{"formula": "tetragonal HfSnO4", "sg": "I41/a, #88", "case": "at 12 GPa", "xc": "DFT-r2SCAN", "change in volume [%]": -5.179}